Simulation summary

compound & symmetry & method & result \\
\hline
Ge$_{2}$SSe$_{3}$ & #5 & DFT (PBEsol) & static dielectric constant 11.1 \\
Y2W2S9 & P-1 & DFT (PBEsol) & mean electron effective mass 0.60 m_e \\
Al$_{2}$Si & #164 & HSE06+D3(BJ) & lowest optical phonon at the zone centre (negative if imaginary) 217.2 cm⁻¹ \\
Ag2CuAsS4 & I-42m & hybrid DFT (HSE06) & density 4.685 g/cm³; mean distance to the nearest neighbour 2.308 Å; lattice constant a 5.379 Å; lattice constant c 11.82 Å; mean distance from the Ag site to its 4 nearest neighbours 2.549 Å \\
Hf$_{2}$OSe & #194 & DFT-LDA & calculated band gap 0.00 eV \\
Cu2ZnSiTe4 & I-4 & DFT (PBEsol) & volume 25.9 Å³/atom \\
Cs$_{5}$AuO$_{2}$Te & #123 & OFR2 & formation energy -1.12 eV/atom \\
MgAg$_{2}$SiSe$_{2}$S$_{2}$ & #7 & PET-OMAD-S (machine-learned potential) & transverse speed of sound in a polycrystal 1.850 km/s; elastic Debye temperature 219.5 K \\